Relaxed structures from a DFT study of the Ga vacancy at the P core of the Lomer edge dislocation in GaP (F-43m)

They can include metastable forms and reference structures, such as a clean host or a free molecule. Learned potentials proposed many of the starting structures, and made any amorphous part.

The defect in the dipole's cell (Ga279P280, net moment 1 μB), relaxed in r2SCAN:
559
Lattice="19.1433 -19.3605 -1.9294 19.1434 19.3605 1.9258 0 0 15.4207" pbc="T T T"
Ga 19.068 -17.291 -0.003
P 17.231 -15.871 -0.003
P 21.118 -15.921 -0.003
Ga 19.633 -11.777 -0.003
Ga 23.482 -11.813 -0.003
Ga 15.881 -11.676 -0.003
Ga 12.112 -11.526 -0.002
P 25.487 -10.472 -0.003
P 21.578 -10.399 -0.003
P 14.045 -10.272 -0.003
P 17.797 -10.339 -0.003
P 10.208 -10.22 -0.001
Ga 8.289 -6.395 0.001
Ga 12.128 -6.397 -0.002
Ga 15.877 -6.305 -0.003
Ga 19.607 -6.221 -0.002
Ga 23.465 -6.216 -0.001
Ga 27.389 -6.14 -0.004
Ga 31.32 -6.138 -0.003
P 10.21 -5.149 -0.001
P 6.457 -5.002 0.001
P 13.962 -5.006 -0.003
P 17.669 -4.84 -0.002
P 21.485 -4.829 -0.001
P 25.369 -4.783 0
P 33.339 -4.776 -0.002
P 29.356 -4.673 -0.002
Ga 8.995 -1.179 0
Ga 11.427 -1.18 0
Ga 5.304 -0.776 0.001
Ga 15.126 -0.779 0.001
Ga 1.44 -0.701 0.003
Ga 18.997 -0.701 0.006
Ga 35.832 -0.659 0.002
Ga 22.902 -0.646 0.013
Ga 26.9 -0.566 -0.037
Ga 31.869 -0.558 -0.006
P 18.751 -18.642 1.927
Ga 21.362 -14.554 1.921
Ga 17.527 -14.513 1.919
P 23.385 -13.212 1.922
P 19.501 -13.147 1.921
P 15.775 -13.007 1.917
Ga 14.056 -8.974 1.922
Ga 17.817 -8.996 1.923
Ga 21.596 -9.006 1.923
Ga 25.487 -9.037 1.924
Ga 10.208 -8.939 1.929
P 8.273 -7.68 1.929
P 12.145 -7.683 1.926
P 15.936 -7.625 1.923
P 19.689 -7.594 1.924
P 23.532 -7.625 1.924
P 27.422 -7.581 1.924
Ga 10.207 -3.874 1.927
Ga 6.566 -3.695 1.93
Ga 13.855 -3.696 1.924
Ga 17.492 -3.479 1.925
Ga 21.323 -3.446 1.925
Ga 25.274 -3.369 1.925
Ga 33.453 -3.368 1.925
Ga 29.338 -3.227 1.925
P 8.456 -2.419 1.926
P 11.965 -2.423 1.927
P 4.904 -2.115 1.928
P 15.522 -2.12 1.926
P 19.315 -2.064 1.926
P 23.187 -2.032 1.925
P 35.536 -2.032 1.924
P 27.188 -1.926 1.925
P 31.53 -1.926 1.925
Ga 7.846 1.837 1.926
Ga 12.596 1.833 1.927
Ga 3.838 2.022 1.927
Ga 16.628 2.02 1.927
Ga 20.605 2.074 1.927
Ga 24.641 2.112 1.926
Ga 34.332 2.14 1.924
Ga 30.647 2.523 1.925
P 10.218 2.979 1.927
P 5.964 3.327 1.926
P 14.484 3.321 1.928
P 18.507 3.433 1.927
P 22.489 3.487 1.927
P 26.355 3.849 1.926
P 32.663 3.759 1.924
P 28.674 3.923 1.925
Ga 8.268 7.406 1.927
Ga 12.157 7.405 1.927
Ga 16.084 7.545 1.927
Ga 19.928 7.584 1.927
Ga 23.671 7.699 1.926
Ga 27.411 7.895 1.925
P 10.213 8.865 1.927
P 14.08 8.889 1.927
P 17.984 8.963 1.928
P 21.756 9.032 1.927
P 25.48 9.137 1.926
Ga 16.101 13.149 1.927
Ga 19.957 13.144 1.927
Ga 23.678 13.072 1.928
P 18.081 14.535 1.927
P 21.889 14.534 1.927
Ga 19.633 -11.777 3.848
Ga 23.482 -11.813 3.849
Ga 15.878 -11.679 3.843
Ga 12.093 -11.55 3.821
P 21.578 -10.399 3.849
P 14.032 -10.287 3.835
P 17.795 -10.341 3.847
Ga 15.878 -6.305 3.85
P 25.37 -4.783 3.85
Ga 18.996 -0.703 3.847
Ga 35.832 -0.66 3.846
Ga 22.902 -0.646 3.838
P 28.17 1.355 3.802
Ga 18.214 4.801 3.847
Ga 22.051 4.839 3.838
Ga 25.745 5.117 3.838
Ga 32.972 5.074 3.833
Ga 29.22 5.283 3.776
P 20.072 6.209 3.848
P 23.78 6.364 3.842
P 31.176 6.505 3.814
Ga 19.141 -17.296 3.852
P 17.334 -15.868 3.852
P 21.161 -15.918 3.851
P 25.487 -10.472 3.85
P 10.213 -10.215 3.864
Ga 8.289 -6.396 3.858
Ga 12.129 -6.397 3.853
Ga 19.607 -6.222 3.851
Ga 23.465 -6.216 3.85
Ga 27.389 -6.14 3.853
Ga 31.319 -6.138 3.852
P 10.211 -5.149 3.855
P 6.457 -5.003 3.857
P 13.963 -5.006 3.852
P 17.669 -4.841 3.851
P 21.485 -4.829 3.851
P 33.339 -4.776 3.851
P 29.356 -4.673 3.852
Ga 8.995 -1.178 3.854
Ga 11.427 -1.18 3.852
Ga 5.304 -0.776 3.854
Ga 15.127 -0.778 3.85
Ga 1.439 -0.701 3.852
Ga 26.9 -0.566 3.887
Ga 31.869 -0.559 3.855
P 7.416 0.517 3.853
P 13.015 0.511 3.856
P 3.496 0.674 3.855
P 16.939 0.67 3.856
P 20.834 0.714 3.857
P 24.761 0.771 3.875
P 33.997 0.781 3.855
P 30.367 1.263 3.888
Ga 10.215 4.447 3.852
Ga 6.139 4.712 3.852
Ga 14.29 4.708 3.852
P 8.245 5.958 3.853
P 12.184 5.956 3.853
P 16.188 6.144 3.852
P 27.422 6.67 3.889
Ga 10.212 10.313 3.854
Ga 14.079 10.324 3.854
Ga 17.965 10.357 3.854
Ga 21.74 10.372 3.854
Ga 25.486 10.418 3.859
P 16.031 11.74 3.854
P 12.145 11.781 3.854
P 19.87 11.773 3.854
P 23.609 11.76 3.856
Ga 18.253 15.914 3.854
Ga 22.075 15.891 3.854
P 20.255 17.305 3.853
P 18.768 -18.642 5.781
Ga 21.38 -14.551 5.779
Ga 17.562 -14.508 5.778
P 23.396 -13.208 5.778
P 19.525 -13.14 5.778
P 15.816 -12.993 5.778
Ga 14.053 -8.985 5.766
Ga 17.817 -8.999 5.775
Ga 21.596 -9.007 5.776
Ga 25.485 -9.038 5.778
Ga 10.216 -8.936 5.791
P 8.274 -7.683 5.785
P 12.15 -7.682 5.783
P 15.932 -7.632 5.772
P 19.688 -7.595 5.777
P 23.531 -7.626 5.777
P 27.421 -7.583 5.779
Ga 10.208 -3.873 5.781
Ga 6.565 -3.693 5.783
Ga 13.856 -3.694 5.777
Ga 17.49 -3.48 5.778
Ga 21.319 -3.444 5.774
Ga 25.25 -3.39 5.783
Ga 33.46 -3.375 5.779
Ga 29.35 -3.247 5.788
P 8.456 -2.419 5.779
P 11.965 -2.422 5.78
P 4.904 -2.113 5.782
P 15.522 -2.117 5.779
P 19.311 -2.061 5.777
P 23.182 -2.026 5.771
P 27.178 -1.968 5.794
P 35.537 -2.029 5.776
P 31.532 -1.935 5.781
Ga 7.855 1.837 5.781
Ga 12.569 1.832 5.781
Ga 3.867 2.021 5.781
Ga 16.558 2.016 5.781
Ga 20.428 2.061 5.782
Ga 24.221 2.128 5.776
Ga 34.49 2.118 5.777
Ga 27.698 2.499 5.765
Ga 30.963 2.574 5.76
P 10.213 2.979 5.78
P 5.98 3.328 5.78
P 14.445 3.324 5.782
P 18.406 3.44 5.781
P 22.228 3.494 5.78
P 25.794 3.785 5.773
P 32.91 3.77 5.775
P 29.305 4.113 5.766
Ga 8.268 7.406 5.78
Ga 12.156 7.405 5.78
Ga 16.083 7.544 5.779
Ga 19.929 7.581 5.776
Ga 23.678 7.69 5.775
Ga 27.418 7.909 5.82
P 10.213 8.865 5.78
P 14.079 8.888 5.78
P 17.984 8.962 5.779
P 21.76 9.026 5.777
P 25.479 9.136 5.792
Ga 16.101 13.149 5.781
Ga 19.957 13.144 5.781
Ga 23.677 13.073 5.784
P 18.08 14.535 5.781
P 21.889 14.535 5.782
Ga 19.15 -17.297 7.708
P 17.346 -15.865 7.708
P 21.169 -15.917 7.707
Ga 19.644 -11.773 7.707
Ga 23.487 -11.812 7.707
Ga 15.895 -11.671 7.708
Ga 12.132 -11.51 7.709
P 25.489 -10.471 7.707
P 21.585 -10.396 7.706
P 14.063 -10.26 7.708
P 17.808 -10.334 7.707
P 10.207 -10.235 7.709
Ga 8.29 -6.393 7.71
Ga 12.135 -6.392 7.707
Ga 15.872 -6.315 7.705
Ga 19.604 -6.224 7.705
Ga 23.456 -6.224 7.708
Ga 27.385 -6.148 7.709
Ga 31.324 -6.146 7.709
P 10.213 -5.149 7.708
P 6.457 -5.001 7.71
P 13.967 -5.002 7.706
P 17.663 -4.846 7.705
P 21.482 -4.828 7.703
P 25.36 -4.794 7.709
P 33.342 -4.78 7.707
P 29.357 -4.685 7.711
Ga 8.994 -1.181 7.709
Ga 11.425 -1.184 7.708
Ga 5.309 -0.777 7.71
Ga 15.114 -0.782 7.707
Ga 1.449 -0.705 7.709
Ga 18.974 -0.713 7.707
Ga 22.865 -0.67 7.705
Ga 35.849 -0.668 7.706
Ga 26.814 -0.598 7.708
Ga 31.894 -0.577 7.707
P 7.419 0.517 7.708
P 13.005 0.512 7.71
P 3.504 0.675 7.709
P 16.92 0.67 7.709
P 20.797 0.713 7.709
P 24.686 0.786 7.707
P 34.025 0.785 7.707
P 28.225 1.287 7.729
P 30.461 1.3 7.706
Ga 10.212 4.447 7.708
Ga 6.146 4.713 7.708
Ga 14.275 4.709 7.709
Ga 18.182 4.806 7.708
Ga 21.996 4.854 7.707
Ga 25.669 5.095 7.699
Ga 33.022 5.09 7.701
Ga 29.337 5.353 7.693
P 8.247 5.959 7.708
P 12.176 5.959 7.709
P 16.167 6.15 7.709
P 20.035 6.222 7.709
P 23.736 6.376 7.709
P 27.42 6.588 7.714
P 31.263 6.571 7.703
Ga 10.212 10.312 7.708
Ga 14.079 10.323 7.708
Ga 17.965 10.355 7.707
Ga 21.74 10.369 7.706
Ga 25.482 10.42 7.718
P 16.031 11.739 7.707
P 12.146 11.779 7.708
P 19.87 11.771 7.707
P 23.606 11.761 7.713
Ga 18.254 15.914 7.707
Ga 22.074 15.893 7.707
P 20.254 17.308 7.706
P 18.768 -18.642 9.636
Ga 21.38 -14.551 9.636
Ga 17.562 -14.508 9.637
P 23.396 -13.208 9.635
P 19.525 -13.14 9.635
P 15.816 -12.993 9.637
Ga 14.053 -8.983 9.649
Ga 17.817 -8.997 9.638
Ga 21.593 -9.009 9.636
Ga 25.484 -9.041 9.636
Ga 10.216 -8.935 9.627
P 8.274 -7.682 9.635
P 12.151 -7.68 9.633
P 15.933 -7.629 9.641
P 19.689 -7.592 9.637
P 23.527 -7.63 9.636
P 27.419 -7.587 9.636
Ga 10.206 -3.874 9.636
Ga 6.565 -3.694 9.639
Ga 13.854 -3.696 9.635
Ga 17.483 -3.485 9.634
Ga 21.307 -3.455 9.635
Ga 25.237 -3.393 9.635
Ga 33.464 -3.379 9.635
Ga 29.35 -3.247 9.635
P 8.455 -2.42 9.636
P 11.963 -2.423 9.636
P 4.905 -2.114 9.638
P 15.517 -2.118 9.636
P 19.302 -2.067 9.635
P 23.165 -2.036 9.636
P 27.161 -1.954 9.635
P 35.543 -2.033 9.634
P 31.537 -1.936 9.635
Ga 7.857 1.836 9.636
Ga 12.564 1.832 9.637
Ga 3.872 2.02 9.637
Ga 16.549 2.015 9.637
Ga 20.413 2.059 9.636
Ga 24.2 2.117 9.636
Ga 34.506 2.119 9.634
Ga 27.697 2.564 9.635
Ga 30.987 2.574 9.635
P 10.211 2.979 9.637
P 5.983 3.329 9.636
P 14.438 3.324 9.638
P 18.395 3.441 9.638
P 22.214 3.495 9.637
P 25.767 3.784 9.636
P 32.928 3.776 9.634
P 29.338 4.124 9.635
Ga 8.269 7.406 9.637
Ga 12.153 7.405 9.637
Ga 16.076 7.547 9.638
Ga 19.914 7.59 9.638
Ga 23.658 7.699 9.637
Ga 27.414 7.867 9.636
P 10.211 8.865 9.636
P 14.075 8.89 9.637
P 17.974 8.968 9.638
P 21.747 9.034 9.638
P 25.484 9.119 9.637
Ga 16.104 13.145 9.637
Ga 19.958 13.141 9.636
Ga 23.674 13.078 9.637
P 18.082 14.534 9.635
P 21.886 14.538 9.636
P 28.225 1.287 11.541
Ga 19.141 -17.296 11.563
P 17.334 -15.868 11.563
P 21.162 -15.918 11.563
Ga 19.633 -11.777 11.566
Ga 23.481 -11.814 11.564
Ga 15.878 -11.678 11.572
Ga 12.094 -11.549 11.596
P 25.486 -10.473 11.564
P 21.577 -10.399 11.565
P 14.032 -10.286 11.58
P 17.795 -10.34 11.567
P 10.213 -10.214 11.554
Ga 8.289 -6.395 11.563
Ga 12.129 -6.397 11.563
Ga 15.877 -6.304 11.565
Ga 19.605 -6.22 11.566
Ga 23.457 -6.223 11.563
Ga 27.385 -6.147 11.562
Ga 31.324 -6.145 11.561
P 10.211 -5.149 11.564
P 6.457 -5.002 11.566
P 13.963 -5.004 11.564
P 17.668 -4.838 11.566
P 21.483 -4.826 11.568
P 25.361 -4.793 11.562
P 33.341 -4.779 11.564
P 29.357 -4.684 11.56
Ga 8.993 -1.182 11.565
Ga 11.424 -1.184 11.564
Ga 5.309 -0.778 11.566
Ga 15.114 -0.782 11.564
Ga 1.449 -0.705 11.566
Ga 18.974 -0.713 11.564
Ga 22.865 -0.67 11.566
Ga 35.849 -0.668 11.563
Ga 26.814 -0.598 11.562
Ga 31.894 -0.577 11.563
P 7.419 0.517 11.564
P 13.005 0.512 11.566
P 3.504 0.675 11.565
P 16.92 0.67 11.565
P 20.797 0.713 11.563
P 24.686 0.786 11.565
P 34.025 0.785 11.56
P 30.461 1.3 11.563
Ga 10.212 4.447 11.566
Ga 6.146 4.713 11.565
Ga 14.275 4.709 11.566
Ga 18.182 4.806 11.567
Ga 21.996 4.853 11.567
Ga 25.669 5.094 11.572
Ga 33.022 5.09 11.568
Ga 29.337 5.353 11.577
P 8.247 5.959 11.565
P 12.176 5.959 11.566
P 16.167 6.15 11.566
P 20.035 6.222 11.566
P 23.736 6.376 11.565
P 27.42 6.588 11.558
P 31.263 6.571 11.566
Ga 10.212 10.309 11.566
Ga 14.081 10.32 11.566
Ga 17.965 10.356 11.568
Ga 21.74 10.37 11.569
Ga 25.482 10.421 11.555
P 16.031 11.739 11.567
P 12.147 11.775 11.566
P 19.87 11.772 11.567
P 23.606 11.763 11.562
Ga 18.258 15.91 11.564
Ga 22.076 15.892 11.565
P 20.257 17.306 11.564
P 18.752 -18.643 13.489
Ga 21.362 -14.554 13.493
Ga 17.527 -14.513 13.496
P 23.385 -13.212 13.491
P 19.501 -13.147 13.493
P 15.775 -13.006 13.498
Ga 14.056 -8.974 13.493
Ga 17.817 -8.996 13.491
Ga 21.595 -9.007 13.492
Ga 25.485 -9.038 13.491
Ga 10.208 -8.939 13.49
P 8.273 -7.68 13.492
P 12.145 -7.683 13.49
P 15.935 -7.625 13.491
P 19.688 -7.594 13.492
P 23.53 -7.626 13.492
P 27.421 -7.583 13.491
Ga 10.207 -3.874 13.493
Ga 6.565 -3.694 13.495
Ga 13.855 -3.695 13.491
Ga 17.491 -3.477 13.494
Ga 21.32 -3.443 13.497
Ga 25.25 -3.389 13.487
Ga 33.459 -3.374 13.491
Ga 29.35 -3.246 13.482
P 8.455 -2.419 13.493
P 11.964 -2.422 13.494
P 4.905 -2.114 13.494
P 15.521 -2.117 13.493
P 19.312 -2.058 13.497
P 23.182 -2.025 13.501
P 27.178 -1.967 13.477
P 35.537 -2.028 13.493
P 31.532 -1.934 13.489
Ga 7.855 1.836 13.492
Ga 12.569 1.832 13.493
Ga 3.867 2.02 13.493
Ga 16.558 2.016 13.492
Ga 20.428 2.061 13.491
Ga 24.221 2.128 13.496
Ga 34.491 2.118 13.491
Ga 27.699 2.499 13.505
Ga 30.963 2.574 13.51
P 10.213 2.979 13.493
P 5.98 3.328 13.492
P 14.445 3.324 13.494
P 18.406 3.44 13.494
P 22.228 3.494 13.495
P 25.794 3.785 13.499
P 32.91 3.77 13.494
P 29.305 4.113 13.504
Ga 8.268 7.405 13.494
Ga 12.157 7.404 13.495
Ga 16.084 7.543 13.497
Ga 19.929 7.582 13.5
Ga 23.678 7.69 13.499
Ga 27.418 7.91 13.451
P 10.213 8.864 13.494
P 14.08 8.887 13.495
P 17.984 8.962 13.497
P 21.761 9.026 13.498
P 25.479 9.137 13.481
Ga 16.103 13.147 13.494
Ga 19.957 13.144 13.494
Ga 23.677 13.073 13.492
P 18.081 14.536 13.494
P 21.889 14.536 13.493
P 7.416 0.517 15.419
P 13.014 0.511 15.42
P 3.496 0.674 15.42
P 16.939 0.67 15.419
P 20.835 0.715 15.417
P 24.762 0.771 15.397
P 33.997 0.781 15.413
P 30.367 1.264 15.382
Ga 10.215 4.447 15.422
Ga 6.139 4.712 15.421
Ga 14.291 4.708 15.424
Ga 18.214 4.801 15.428
Ga 22.051 4.839 15.437
Ga 25.745 5.117 15.434
Ga 32.972 5.074 15.435
P 8.245 5.957 15.421
P 12.184 5.956 15.422
P 16.188 6.143 15.424
P 20.073 6.209 15.428
P 23.78 6.364 15.431
P 27.422 6.67 15.382
Ga 10.212 10.312 15.42
Ga 14.08 10.323 15.421
Ga 17.965 10.357 15.422
Ga 21.74 10.372 15.421
Ga 25.486 10.418 15.415
P 16.031 11.74 15.421
P 12.146 11.779 15.421
P 19.87 11.773 15.421
P 23.609 11.76 15.419
Ga 18.254 15.915 15.422
Ga 22.075 15.892 15.421
P 20.255 17.307 15.421
P 28.171 1.355 15.468
Ga 29.22 5.283 15.494
P 31.176 6.505 15.454
